Calculated properties

Q: What does HSE06 (relaxed in HSE06) + transition-state theory with r2SCAN prefactors give for vacant O site in amorphous In–Ga–Zn oxide (In:Ga:Zn = 3:1:2) (N = 168 atoms, sample 4) (remark: a learned potential made the glass; not checked against measurements; corrected for the glass's own relaxation)?
A: The lg(D_0 / cm² s⁻¹), charge state +2, Arrhenius fit over 100–400 °C is -0.1.

Q: What does r2SCAN + transition-state theory give for H interstitial in 5:1:3 (In:Ga:Zn) amorphous In-Ga-Zn oxide (N = 168 atoms, sample 2) (remark: a learned potential made the glass; the activation energy is too high, to judge by measurements)?
A: The lg(D_0 / cm² s⁻¹), charge state +1, Arrhenius fit over 100–400 °C is -0.5.

Task: estimate the DD-PBE0 + transition-state theory with r2SCAN prefactors result for interstitial H in amorphous Ga-Zn oxide (Ga:Zn = 1:5) (150-atom sample no. 5) (remark: a learned potential made the glass; the activation energy is too high, to judge by measurements).
Answer: lg(D_0 / cm² s⁻¹), charge state +1, Arrhenius fit over 100–400 °C -0.2

Q: What does HSE06 + transition-state theory with r2SCAN prefactors give for oxygen vacancy in amorphous indium–zinc oxide (In:Zn atomic ratio 2:1) (N = 168 atoms, sample 5) (remark: a learned potential made the glass; not checked against measurements; corrected for the glass's own relaxation)?
A: The lg(D_0 / cm² s⁻¹), charge state +2, Arrhenius fit over 100–400 °C is -0.4.

Q: What does HSE06 + transition-state theory with r2SCAN prefactors give for H interstitial in 3:1:1 (In:Ga:Zn) amorphous In-Ga-Zn oxide (N = 168 atoms, sample 6) (remark: a learned potential made the glass; the activation energy is too high, to judge by measurements)?
A: The lg(D_0 / cm² s⁻¹), charge state +1, Arrhenius fit over 100–400 °C is -2.3.

Task: estimate the DD-PBE0 + transition-state theory with r2SCAN prefactors result for vacant O site in amorphous In–Ga–Zn oxide (In:Ga:Zn = 4:1:1) (N = 174 atoms, sample 5) (remark: a learned potential made the glass; not checked against measurements; a lower path may be missing).
Answer: lg(D_0 / cm² s⁻¹), charge state +2, Arrhenius fit over 100–400 °C -0.7